[DFT (r2SCAN)] HfCrFe in Imma, #74: reflectance at a wavelength of 450 nm = 56 %, reflectance at a wavelength of 550 nm = 59 %, reflectance at a wavelength of 633 nm = 60 %, reflectance at a wavelength of 650 nm = 60 %
[DFT (r2SCAN)] Hf₃Ni in Pm3̄n, #223: reflectance at a wavelength of 450 nm = 62 %, reflectance at a wavelength of 550 nm = 63 %, reflectance at a wavelength of 633 nm = 66 %, reflectance at a wavelength of 650 nm = 66 %
[DFT (r2SCAN)] YScHf₂P₄ in P2/m, #10: reflectance at a wavelength of 450 nm = 39 %, reflectance at a wavelength of 550 nm = 33 %, reflectance at a wavelength of 633 nm = 30 %, reflectance at a wavelength of 650 nm = 30 %
[DFT (r2SCAN)] Pd5Au2In in I4/mmm: reflectance at a wavelength of 450 nm = 56 %, reflectance at a wavelength of 550 nm = 61 %, reflectance at a wavelength of 633 nm = 63 %, reflectance at a wavelength of 650 nm = 64 %
[DFT (r2SCAN)] Cu2Si2AsP3 in C2: reflectance at a wavelength of 450 nm = 29 %, reflectance at a wavelength of 550 nm = 14 %, reflectance at a wavelength of 633 nm = 25 %, reflectance at a wavelength of 650 nm = 31 %
[DFT (r2SCAN)] Ca₂In₃Sn₄ in C2/m, #12: reflectance at a wavelength of 450 nm = 76 %, reflectance at a wavelength of 550 nm = 76 %, reflectance at a wavelength of 633 nm = 76 %, reflectance at a wavelength of 650 nm = 76 %
[DFT (r2SCAN)] La₂Ni₄GaSn₃ in P4̄m2, #115: reflectance at a wavelength of 450 nm = 42 %, reflectance at a wavelength of 550 nm = 43 %, reflectance at a wavelength of 633 nm = 49 %, reflectance at a wavelength of 650 nm = 51 %
[DFT (r2SCAN)] GaHf₃N₂ in P6₃/mmc, #194: reflectance at a wavelength of 450 nm = 56 %, reflectance at a wavelength of 550 nm = 63 %, reflectance at a wavelength of 633 nm = 60 %, reflectance at a wavelength of 650 nm = 61 %
[DFT (r2SCAN)] NiRhAl₂ in P4/mmm, #123: reflectance at a wavelength of 450 nm = 37 %, reflectance at a wavelength of 550 nm = 38 %, reflectance at a wavelength of 633 nm = 48 %, reflectance at a wavelength of 650 nm = 51 %
[DFT (r2SCAN)] MgAg₂Au₆ in C2/m, #12: reflectance at a wavelength of 450 nm = 57 %, reflectance at a wavelength of 550 nm = 76 %, reflectance at a wavelength of 633 nm = 87 %, reflectance at a wavelength of 650 nm = 88 %
[DFT (r2SCAN)] Ni5Rh2Zn in Fmmm: reflectance at a wavelength of 450 nm = 65 %, reflectance at a wavelength of 550 nm = 67 %, reflectance at a wavelength of 633 nm = 71 %, reflectance at a wavelength of 650 nm = 71 %
[DFT (r2SCAN)] LaCoC₂ in P4₁, #76: reflectance at a wavelength of 450 nm = 43 %, reflectance at a wavelength of 550 nm = 43 %, reflectance at a wavelength of 633 nm = 50 %, reflectance at a wavelength of 650 nm = 50 %
[DFT (r2SCAN)] Ca₄Pd in Ibam, #72: reflectance at a wavelength of 450 nm = 55 %, reflectance at a wavelength of 550 nm = 73 %, reflectance at a wavelength of 633 nm = 79 %, reflectance at a wavelength of 650 nm = 80 %
[DFT (r2SCAN)] Pd2NiAl in Fm-3m: reflectance at a wavelength of 450 nm = 54 %, reflectance at a wavelength of 550 nm = 50 %, reflectance at a wavelength of 633 nm = 45 %, reflectance at a wavelength of 650 nm = 45 %
[DFT (r2SCAN)] Sr2Ir4Ge3As in P-4m2: reflectance at a wavelength of 450 nm = 43 %, reflectance at a wavelength of 550 nm = 51 %, reflectance at a wavelength of 633 nm = 58 %, reflectance at a wavelength of 650 nm = 59 %
[DFT (r2SCAN)] SmNiGa in Pnma, #62: reflectance at a wavelength of 450 nm = 45 %, reflectance at a wavelength of 550 nm = 53 %, reflectance at a wavelength of 633 nm = 56 %, reflectance at a wavelength of 650 nm = 55 %
[r²SCAN+rVV10] SbTeSe₃ in P2₁/m, #11: reflectance at a wavelength of 450 nm = 48 %, reflectance at a wavelength of 550 nm = 42 %, reflectance at a wavelength of 633 nm = 40 %, reflectance at a wavelength of 650 nm = 39 %
[DFT (r2SCAN)] cubic Laves phase TmAl₂: reflectance at a wavelength of 450 nm = 62 %, reflectance at a wavelength of 550 nm = 67 %, reflectance at a wavelength of 633 nm = 63 %, reflectance at a wavelength of 650 nm = 62 %
[DFT (r2SCAN)] Y2Pt3CuGe4 in P-4m2: reflectance at a wavelength of 450 nm = 42 %, reflectance at a wavelength of 550 nm = 45 %, reflectance at a wavelength of 633 nm = 54 %, reflectance at a wavelength of 650 nm = 56 %
[DFT (r2SCAN)] BaPtAgIn in R3m, #160: reflectance at a wavelength of 450 nm = 40 %, reflectance at a wavelength of 550 nm = 51 %, reflectance at a wavelength of 633 nm = 57 %, reflectance at a wavelength of 650 nm = 59 %
[DFT (r2SCAN)] Nb₂Fe₃Ga in P6₃/mmc, #194: reflectance at a wavelength of 450 nm = 56 %, reflectance at a wavelength of 550 nm = 56 %, reflectance at a wavelength of 633 nm = 58 %, reflectance at a wavelength of 650 nm = 58 %
[DFT (r2SCAN)] AgAu₆Al₂ in Amm2, #38: reflectance at a wavelength of 450 nm = 65 %, reflectance at a wavelength of 550 nm = 71 %, reflectance at a wavelength of 633 nm = 74 %, reflectance at a wavelength of 650 nm = 75 %
[DFT (r2SCAN)] ZrNiP₂ in Pnma, #62: reflectance at a wavelength of 450 nm = 44 %, reflectance at a wavelength of 550 nm = 46 %, reflectance at a wavelength of 633 nm = 50 %, reflectance at a wavelength of 650 nm = 50 %
[DFT (r2SCAN)] MgAg₄In in C2/m, #12: reflectance at a wavelength of 450 nm = 69 %, reflectance at a wavelength of 550 nm = 66 %, reflectance at a wavelength of 633 nm = 74 %, reflectance at a wavelength of 650 nm = 76 %